First-principles data

crystal  space group  method  remark  energy relative to the P21/c phase [meV per atom]
tetragonal O3W  P4/nmm  PBE  doubtful: it includes the strain energy of another functional's geometry  0.69
HfO2  Pca2_1  PBE  doubtful: it includes the strain energy of another functional's geometry  26.48
cubic CaO6Sr2W  -  TPSS  doubtful: it includes the strain energy of another functional's geometry  67.13
Bi2O3  P-3m1  MS2  doubtful: it includes the strain energy of another functional's geometry  88.58